Simulation summary

SrInBi in #194 by PET-OMAD-S (machine-learned potential) => volume 32 Å³ per atom
GaAlPAs in #25, -0.8% axial strain in the [010] direction by PBEsol => volume 21 Å³ per atom
Si2GeO6 in C2, +1.5% biaxial strain in the (001) plane by PBEsol => volume 13 Å³ per atom
Pt2GeSi in #31, +0.5% isotropic strain within the (010) plane by SevenNet-l3i5 (machine-learned potential) => volume 16 Å³ per atom